DFT results

Within RPBE on rescaled rev-vdW-DF2 geometries, outward B diffusion at NiSi(010) (Ni/Si termination) (axes b < a < c, 1.7 B atoms/nm², from its most stable site 2.15 to 4.3 Å deep to that up to 2.15 Å deep) (remark: not checked against measurements; the saddle leads to a state with a displaced host atom; not the effective barrier, as the route passes a lower minimum that would trap the atom) is found to have a transition-state energy relative to the initial state, excluding zero-point energy of 0.23 eV.
near-surface Si out-diffusion in Pd(111) (1.7 Si nm⁻², emergence from the most stable subsurface site (2.15–4.3 Å deep) to the most stable surface site) was studied in r²SCAN+rVV10 on rescaled rev-vdW-DF2 geometries (remark: not checked against measurements; metastable, as a structure with a displaced host atom lies lower; the saddle leads to a state with a displaced host atom; not the effective barrier, as the route passes a lower minimum that would trap the atom), where its transition-state energy relative to the initial state, excluding zero-point energy equals 0.38 eV.
outdiffusion of fluorine at the TaSi<sub>2</sub>(10-12) surface with Si termination (weakest-bound of 5 F adatoms per supercell (4.9 atoms/nm²), from its preferred site 2.15 to 4.3 Å below the surface to its preferred subsurface site in the top 2.15 Å, others still adsorbed) was studied in rev-vdW-DF2 (remark: not checked against measurements; a host atom moved far off its site; a lower route may have been missed; the saddle leads to a state with a displaced host atom; not the effective barrier, as the route passes a lower minimum that would trap the atom), where its transition-state energy relative to the initial state, excluding zero-point energy equals 0.64 eV.
outward diffusion of Cl at the Al/Ru-terminated RuAl(110) surface (1.3 Cl atoms/nm², from its most stable site 2.15 to 4.3 Å deep to that on the surface) was studied in r²SCAN+rVV10 on rescaled rev-vdW-DF2 geometries (remark: not checked against measurements; the slab may have a lower magnetic state; metastable, as a structure with a displaced host atom lies lower; the saddle leads to a state with a displaced host atom; not the effective barrier, as the route passes a lower minimum that would trap the atom), where its transition-state energy relative to the initial state, excluding zero-point energy equals 0.69 eV.
Within rev-vdW-DF2, outward N diffusion at NiAl(110) (Al/Ni termination) (least strongly bound atom of the N adlayer (10.0 nm⁻², 7 per cell), from its lowest-energy site within 2.15 Å below the surface to its lowest-energy adsorption site, other adatoms remaining on the surface) (remark: not checked against measurements; the layer reconstructs the surface, and other reconstructions may be lower; not the effective barrier, as the route passes a lower minimum that would trap the atom) is found to have a transition-state energy relative to the initial state, excluding zero-point energy of 0.95 eV.